DFT results

compound  symmetry  system  method  remark  result
NaCl-type ZnO with Ge on 2.08% of cation sites, compensated by 2.08% cation-site vacancies  -  fully relaxed Zn$_{46}$GeO$_{48}$ supercell, one special quasi-random structure  PBEsol  the same calculation in r2SCAN+rVV10 missed its lab check  ΔE vs. wurtzite (B4) 181.6 meV per formula unit
Si–N bond-breaking reaction of the SiCN model cluster Si(CH$_3$)(NH$_2$)$_2$-NHSiH$_3$ with HO$_2$⁻ (O–O bond retained) in water  -  associative attack at 1 molar etchant, with 3 more water molecules included explicitly  ωB97M-V/SMD//B3LYP-D4  this method missed its lab check; in ωB97M-V/SMD it lies below a neighboring minimum, so is no barrier from that side  Gibbs energy ΔG of the Si–N bond-breaking transition state TS3 at 25 °C referenced to infinitely separated reactants 60.8 kJ/mol
Al$_2$O$_3$-covered Si(001)  -  O atom (bonded to 3 Al at 1.79 to 1.85 Å; 2.3 Å from the defect's centre; 2.7 Å into the amorphous Al2O3 from the interface) at an O vacancy (charge +2; 2.8 Å into the amorphous Al2O3 from the interface) in a stack  r2SCAN ΔSCF on HSE06 geometries  atoms' shifts narrowly missed their lab check; one small model of the interface; includes a wider rearrangement of the stack  ΔE$_B$(O 1s) referenced to the average line position inside the a-Al$_2$O$_3$ layer without the defect 1.26 eV
(2×1)-reconstructed Si(100) carrying one Cl on every dimer atom  -  etch step (*Si)2(*SiCl)SiCl + Br(g) → Si-Br-Si, with the radical bridging the two atoms whose bond has parted (Br• breaking the Si-Si dimer bond), 1.18 nm^2 surface supercell  RPBE//r2SCAN+rVV10  r2SCAN+rVV10 missed its lab check on barriers; a barrierless path may exist; other bonds change too; semilocal DFT tends to lower or remove radicals' barriers; the path was followed in a higher electronic state; the saddle covers only part of the step  activation energy from the adsorbed state 0.52 eV
ZrSiO4  I41/amd  La on Zr's site next to interstitial H, charge 0  r2SCAN  such values missed their lab check; the frozen core may make Si's shifts 10 to 20% too large  initial-state shift in Si 2p core-electron binding energy (ΔCEBE) from its perfect-crystal value, for a single atom 2.3 Å from the defect center 0.38 eV; initial-state shift in Si 2p core-electron binding energy (ΔCEBE) from its perfect-crystal value, for a single atom 2.9 Å from the defect center -0.09 eV
gaseous MnCp(CO)2(N2)⁺  -  doublet, cation of: dicarbonyl(cyclopentadienyl)(dinitrogen)manganese  ωB97M-V//ωB97X-D3(BJ)  -  electronic energy difference E(quartet) − E(doublet) 0.39 eV; electronic energy of the sextet relative to the doublet 0.45 eV
wurtzite GaN  -  manganese–silicon defect pair (Mn$_\text{Ga}$–Si$_\text{Ga}$), charge 0, spin 5/2, about Cs symmetry, nucleus: Ga with 4 N at 1.91 to 1.97 Å, 3.19 Å from the atom with the most spin, mean of 2 alike  PBEsol on HSE06 geometries  the isotropic part lacks core polarization  ⁶⁹Ga isotropic hyperfine coupling 10.8 MHz; axial hyperfine coupling constant b of ⁶⁹Ga (with A∥ = a + 2b) 0.69 MHz
Cu interstitial near the SiO$_2$/Si$_3$N$_4$ interface  -  0.5 Å into the amorphous SiO2 from interface 2, bonded to 2 N + 2 O at charge +2, bonded to 1 N + 1 O + 2 Si at charge -1  r2SCAN  one site in one model; one charge is only metastable; its depth differs with its charge; the same calculation in HSE06 missed its lab check  +2/+1 CTL referenced to the VBM of amorphous Si$_3$N$_4$ -0.37 eV
Si-N cleavage reaction in the SiN_x wet etch by aqueous NH$_3$ (model cluster Si(NH$_2$)$_3$-NH$_2$)  -  associative attack at 1 molar etchant, with 3 more water molecules included explicitly  PBE0-D3(BJ)/SMD//B3LYP-D4  this method missed its lab check  ΔG$_{RC}$ relative to isolated reactants (T = 25 °C) 11.7 kJ/mol; ΔG$_{TS1}$ relative to the sum of the isolated reactants (Si–N bond making, T = 25 °C) 53.6 kJ/mol; G(first intermediate, adduct) − G(separated reactants) at 25 °C 50.3 kJ/mol; free energy of the hydrogen-transfer transition state TS2 with respect to the isolated reactants at 25 °C 56.4 kJ/mol; ΔG(separated reactants → adduct Int2) at 25 °C 54.2 kJ/mol; ΔG(TS3, H transfer) vs. separated reactants at 25 °C 57.6 kJ/mol
HF-modified Ge(100) (0.8 HF nm⁻² added to the bare p(2×2) buckled-dimer surface)  -  recoil ejection of H from the surface, hydrogen at a depth of 0.14 Å from the slab's highest atom, attached through 1 H–Ge bond, recoiling perpendicularly outward, 0 K, 1.28 nm² cell  r2SCAN molecular dynamics  this method missed its lab check on differences between elements' cohesive energies  minimum recoil kinetic energy needed to escape the surface 3.18 eV; threshold recoil energy normalized to the frozen-atom removal energy 1.02
HCHO(a) → CH$_2$(a) + O(a) on Ru(0001) precovered with 0.6 p-cymene/nm²  -  1.59 nm² cell, cymene: p-cymene  RPBE//rev-vdW-DF2  any barrier to entering the layer is left out  E$_{TS}$ − E(gas-phase reactant) 0.37 eV
h-BN  -  carbon–magnesium defect pair (C$_\text{N}$–Mg$_\text{B}$), in the 0 charge state, C1 point group, lattice fixed at experiment  RPBE  -  average C–B bond length over 2 bonds to the defect C 1.475 Å
the aqueous cleavage of the Hf-O bond of Hf(OSiH3)2(OH)-OSiH3 (a cluster model of a silicate of Hf) by HF with H3O⁺  -  3 further explicit waters, etchant at 1 mol/L, its parts already together, a path on which the metal first binds the new group  r2SCAN-D4/SMD//B3LYP-D4  this method missed its lab check; the change with temperature is unreliable; the metal has fewer neighbors than in many solids, so may react far more easily than its film; the metal may hold too few waters; ωB97M-V's barriers on metals are below measured ones; forms with a further bridge, which can be much lower, were left out  base-10 logarithm of the per-bond Eyring rate in s⁻¹ at 80 °C and a pre-associated etchant concentration of 1 mol L⁻¹ 7.8
amorphous indium gallium zinc oxide with an atomic ratio of In:Ga:Zn = 2:3:1  -  O vacancy holding one H (charge 0; as H on metal; the missing O was bonded to 1 In and 2 Ga; nearest metals Ga at 1.8 Å, Ga at 2.0 Å, In at 2.5 Å, In at 2.6 Å and Ga at 3.5 Å)  r2SCAN  not checked against measurements; a learned potential made the glass; it may ionize in a larger cell; this form is never the stable one in HSE06  root-mean-square width of the entire electron spin resonance spectrum arising from indium, gallium and hydrogen hyperfine interactions 510.9 mT; standard deviation of the full EPR spectrum due to In, Ga and H hyperfine splittings excluding the largest-contributing nucleus 60.4 mT; spin PR (fraction of the ~170-atom supercell) 0.058
ordered In$_{0.5}$Al$_{0.5}$P  #115  interstitial magnesium (Mg$_\text{i}$), Δμ$_i$ = 0 for all elements, relative to the elemental phases  HSE06  a lower state may be missing; the guest may have taken a host atom's site; not checked against measurements  E$_f$(q = 0, E$_F$ = E$_{VBM}$) 2.72 eV
Ga-Zn-O in the amorphous phase (Ga:Zn at. ratio 5:1)  -  O atom (neighbours Ga at 1.81 Å (which has 5 O), Ga at 1.83 Å (5 O), Zn at 1.99 Å (4 O); 3.27 Å from the defect) at an O vacancy holding one H (charge -1; as H on metal; the missing O was bonded to 2 Ga and 2 Zn; nearest metals Zn at 1.6 Å, Ga at 1.8 Å, Ga at 2.1 Å, Zn at 2.2 Å and Ga at 3.2 Å)  r2SCAN  not checked against measurements; a learned potential made the glass; metals trap two of the electrons; without the cell's charged background, about 0.2 eV higher per unit of positive charge; with the core hole its sign may differ  initial-state O 1s binding energy relative to the average for oxygen in the defect-free film -0.71 eV; O 1s binding energy shift in the initial-state approximation, relative to the same atom without the defect -0.80 eV
third transition state in the aqueous cleavage of the Si-N bond of Si(NH2)(OH)2-NH2 (a cluster model of silicon nitride) by HF with H3PO4  -  3 further explicit waters, etchant at 1 mol/L, its parts already together, associative path; at this point: Si-O breaks  ωB97M-V/SMD//B3LYP-D4  -  bond order (Wiberg) of the Si–N linkage to the departing fragment 0.48; IAO atomic charge at the Si centre 1.88 e; IAO charge on the leaving N -0.77 e
rhombohedral perovskite AlLaO$_3$  -  rhodium substituting for aluminum (Rh$_\text{Al}$)  HSE06  -  photoluminescence linewidth at 300 K for recombination of a conduction-band electron with the defect in charge state +1 0.65 eV
($\bar{1}$11)-oriented monoclinic HfO$_2$ after surface hydroxylation (2.3 × 10¹⁴ terminal and 2.3 × 10¹⁴ bridging OH groups/cm²)  -  O atom (bonded to C and Ti; one of 2 alike) of intact adsorbed Ti(OiPr)4, adsorption density 0.57 nm⁻²  PBEsol ΔSCF on r2SCAN+rVV10 geometries  not checked against measurements  core-level O 1s binding-energy shift relative to O bonded to C and Ti in gaseous Ti(OiPr)4 -0.29 eV
gas-phase GaF$_3$ + SiCl(CH$_3$)$_3$ ligand-exchange product complex before dissociation into GaClF$_2$ and SiF(CH$_3$)$_3$  -  spin-zero state  ωB97M-V//ωB97X-D3(BJ)  not checked against measurements  relative enthalpy ΔH at 298 K (isolated reactants taken as zero) -155.3 kJ/mol
Ru(Me-amd)2(CO)2 adsorbed on Al-terminated RuAl(100) precovered with 2.5 CH3 per nm²  -  1.61 nm² cell, Me-amd: N,N'-dimethylacetamidinate  rev-vdW-DF2  -  longest Ru–C bond in the adsorbed species 1.93 Å; longest C–O bond in the adsorbed species 1.27 Å
splitting of Al(CH$_3$)$_3$I* into co-products Al(CH$_3$)$_2$I* and CH$_3$* on the (111) face of molybdenum  -  -  harmonic transition-state theory on optB88-vdW//rev-vdW-DF2  the same calculation in rev-vdW-DF2 missed its lab check on barriers; only an estimate, as no saddle converged; further bonds break past the saddle  200 °C forward rate constant, log10(k/s⁻¹) 11.3; 300 °C forward rate constant, log10(k/s⁻¹) 11.5; 400 °C forward rate constant, log10(k/s⁻¹) 11.6; log10 of the backward rate constant in site⁻¹ s⁻¹ at 300 °C and unit coverages -0.7
conversion of adsorbed HCHO to adsorbed HCO plus adsorbed hydrogen on Rh(111) covered beforehand by 1.3 hfac per nm²  -  1.57 nm² cell, hfac: hexafluoroacetylacetonate  optB88-vdW//rev-vdW-DF2  the same calculation in rev-vdW-DF2 missed its lab check on clean surfaces' barriers; any barrier to entering the layer is left out  E$_{TS}$ − E(gas-phase reactant) -0.99 eV
CH3CH2CH3 adsorbed on Pt(111)  -  -  optB88-vdW//rev-vdW-DF2  the same calculation in rev-vdW-DF2 missed its lab check  E$_{ad}$ (negative = bound) -0.51 eV; formation energy ΔE$_f$ with respect to gaseous CH$_4$ and H$_2$ 0.83 eV